DFT results

Q: What does GGA-PBEsol give for MgGeNAs (P3m1) (in the MgGeNSb lattice)?
A: The mean distance to the nearest neighbour is 2.100 Å and the mean distance from the As site to its 3 nearest neighbours is 2.488 Å.

Task: estimate the GGA-PBEsol result for GeSi5N8 (Pm) (+3% equibiaxial strain in (001), other strain components zero).
Answer: mean distance to the nearest neighbour 1.769 Å, shortest distance from N to its first shell of neighbours 1.739 Å and longest distance from N to its first shell of neighbours 1.868 Å

Task: estimate the GGA-PBE result for ScSbO4 (Cmmm) (+5.4% shear strain between [001] and [010]).
Answer: mean distance to the nearest neighbour 2.013 Å, shortest distance from O to its first shell of neighbours 1.976 Å and longest distance from O to its first shell of neighbours 2.182 Å

Task: estimate the GGA-PBEsol result for Co4SiGe3 (Pm) (in the Pt4SiGe3 lattice).
Answer: mean distance to the nearest neighbour 2.434 Å and mean distance from the Co site to its 10 nearest neighbours 2.737 Å

Task: estimate the PBE+D3(BJ) result for Mo2Se3Te (Imm2) (+1.5% equibiaxial strain in (010), other strain components zero).
Answer: mean distance to the nearest neighbour 2.570 Å, shortest distance from Se to its first shell of neighbours 2.529 Å and longest distance from Se to its first shell of neighbours 2.553 Å

Task: estimate the PBE+D3(BJ) result for W3SnSSe7 (P3m1) (-2.4% biaxial strain in the (0001) plane, other dimensions held).
Answer: mean distance to the nearest neighbour 2.576 Å, shortest distance from Sn to its first shell of neighbours 2.803 Å and longest distance from Sn to its first shell of neighbours 2.809 Å

Task: estimate the GGA-PBE result for calcium barium titanium oxide (CaBaTi2O6) (P4/mmm) (in the CaPbTi2O6 lattice).
Answer: mean distance to the nearest neighbour 2.106 Å and mean distance from the Ba site to its 12 nearest neighbours 2.831 Å

Task: estimate the LDA result for W3Ti3C2N4 (P3m1) (in the Ti3Cr3C2N4 lattice).
Answer: mean distance to the nearest neighbour 2.024 Å and mean distance from the W site to its 6 nearest neighbours 2.079 Å

Task: estimate the GGA-PBEsol result for platinum tin sulfide (PtSnS) (P213) (under +1.12% shear between [110] and [001]).
Answer: mean distance to the nearest neighbour 2.491 Å, shortest distance from S to its first shell of neighbours 2.460 Å and longest distance from S to its first shell of neighbours 2.547 Å

Task: estimate the GGA-PBEsol result for a two-dimensional crystal of SnBrI.
Answer: mean distance to the nearest neighbour 3.039 Å, height between the outermost atoms 3.496 Å, lattice constant a 4.364 Å and mean distance from the Sn site to its 6 nearest neighbours 3.069 Å

Q: What does GGA-PBE give for Cd2SSe (R3m) (under +3.6% shear between [11-20] and [0001])?
A: The mean distance to the nearest neighbour is 2.596 Å, the shortest distance from Se to its first shell of neighbours is 2.653 Å and the longest distance from Se to its first shell of neighbours is 2.685 Å.

Q: What does GGA-PBEsol give for Mg6SnS4Te3 (Immm) (+1% biaxial strain in the (001) plane, other dimensions held)?
A: The mean distance to the nearest neighbour is 2.675 Å, the shortest distance from Mg to its first shell of neighbours is 2.565 Å and the longest distance from Mg to its first shell of neighbours is 2.980 Å.

Task: estimate the GGA-PBEsol result for a sheet of FeSe (on the lattice of FeTe) (remark: doubtful: the cells may be in different spin or electronic states, so their differences needn't come from the stated change).
Answer: mean distance to the nearest neighbour 2.274 Å, height between the outermost atoms 2.841 Å and mean distance from the Se site to its 4 nearest neighbours 2.274 Å

Task: estimate the GGA-PBEsol result for NiAgAsCl (R3m) (in the AgNiPCl lattice).
Answer: mean distance to the nearest neighbour 2.355 Å and mean distance from the As site to its 4 nearest neighbours 2.315 Å

Q: What does GGA-PBE give for yttrium titanium aluminum oxide (Y3Ti2AlO9) (P-3m1) (in the La3Ti2AlO9 lattice)?
A: The mean distance to the nearest neighbour is 2.046 Å and the mean distance from the Y site to its 12 nearest neighbours is 2.770 Å.

Task: estimate the GGA-PBEsol result for RbGaOSe (Pmm2) (on the lattice of KGaOSe).
Answer: mean distance to the nearest neighbour 2.210 Å and mean distance from the Rb site to its 2 nearest neighbours 2.611 Å

Q: What does GGA-PBE give for GeSi4C4Sn (Imm2) (+2% equibiaxial strain in (001), other strain components zero)?
A: The mean distance to the nearest neighbour is 2.016 Å, the shortest distance from Si to its first shell of neighbours is 1.894 Å and the longest distance from Si to its first shell of neighbours is 1.979 Å.

Task: estimate the GGA-PBE result for tantalum niobium nitride (Ta2NbN3) (Cm) (-2.4% equibiaxial strain in (001), other strain components zero).
Answer: mean distance to the nearest neighbour 2.182 Å, shortest distance from Ta to its first shell of neighbours 2.179 Å and longest distance from Ta to its first shell of neighbours 2.233 Å

Q: What does GGA-PBE give for hexagonal GaMn3 (in the Mn3Sn lattice)?
A: The mean distance to the nearest neighbour is 2.668 Å and the mean distance from the Ga site to its 12 nearest neighbours is 2.698 Å.

Task: estimate the GGA-PBE result for a two-dimensional crystal of indium telluride (InTe).
Answer: mean distance to the nearest neighbour 2.844 Å, height between the outermost atoms 5.586 Å, lattice constant a 4.362 Å and mean distance from the Te site to its 3 nearest neighbours 2.875 Å

Q: What does GGA-PBE give for CuGaPCl (I212121) (-1.5% biaxial strain in the (001) plane, other dimensions held)?
A: The mean distance to the nearest neighbour is 2.318 Å, the shortest distance from P to its first shell of neighbours is 2.213 Å and the longest distance from P to its first shell of neighbours is 2.291 Å.

Q: What does GGA-PBEsol give for Y2Ca2CAs2 (P-6m2) (under +1.5% shear between [0001] and [1-100])?
A: The mean distance to the nearest neighbour is 2.651 Å, the shortest distance from Ca to its first shell of neighbours is 2.530 Å and the longest distance from Ca to its first shell of neighbours is 2.530 Å.

Task: estimate the r²SCAN result for Cs2TeBrF6 (Fm-3m) (in the Cs2SeBrF6 lattice).
Answer: mean distance to the nearest neighbour 2.369 Å and mean distance from the Te site to its 6 nearest neighbours 2.001 Å

Task: estimate the GGA-PBEsol result for PdNi3Sn2Si2 (Pm) (-1.5% biaxial strain in the (001) plane, other dimensions held).
Answer: mean distance to the nearest neighbour 2.341 Å, shortest distance from Si to its first shell of neighbours 2.238 Å and longest distance from Si to its first shell of neighbours 2.465 Å